According to DFT (r2SCAN), the shandite-type Tl₂Pd₃S₂ (0001) surface (slab: large) has an adsorption energy of N by r2SCAN of 1.88 eV.

At the r2SCAN+rVV10 level, zirconium silicon telluride (P4/nmm) shows a net magnetic moment of 0.00 μB/atom.

At the r2SCAN+rVV10 level, ZrAsS (Immm) shows a formation energy of -1.45 eV/atom.

At the DFT (r2SCAN) level, GaCo₂Ho₂ (Immm) (remark: 4f moments left out) shows a net magnetic moment of 0.47 μB/atom.

According to DFT (r2SCAN), the HfTm₃N₄ (0 1 0) surface (Cmmm) has a surface energy of 1.42 J/m2.

At the DFT (r2SCAN) level, the (131) surface of Ti2GeSi3 (C2221) shows a surface energy of 1.69 J/m2.

According to r2SCAN+rVV10, CdGaSbS (R3m) has a volume of 26.8 Å³/atom.

According to DFT (r2SCAN), Sc8Se3S4 (C2/m) has a bulk modulus of 88 GPa.